Calculated properties

- interstitial O near the interface of amorphous Al2O3 on amorphous In3GaZn2O8, 2.3 Å into the amorphous Al2O3 from interface 1, bonded to 2 O at charge +2, bonded to 1 Al + 1 In + 1 Zn at charge -2: HSE06 hybrid DFT (remark: one site in one model; a metastable level; its depth differs with its charge; this method missed its lab check; includes rebonding) vertical level above valence band of amorphous In3GaZn2O8 (charge -2 to -1) 0.45 eV, relaxation energy after the vertical transition (charge -2 to -1) 1.40 eV, mass-weighted displacement ΔQ between the charge states (-1/-2) 13.3 amu^½ Å
- Cu on In's site near the interface of amorphous HfO2 on amorphous In3GaZn2O8, 0.6 Å into the amorphous In3GaZn2O8 from interface 2, at a site bonded to 6 O: HSE06 hybrid DFT (remark: one site in one model; one charge is only metastable; includes rebonding) vertical level above valence band of amorphous In3GaZn2O8 (charge -2 to -1) 2.31 eV, relaxation energy after the vertical transition (charge -2 to -1) 1.21 eV, mass-weighted displacement ΔQ between the charge states (-1/-2) 4.6 amu^½ Å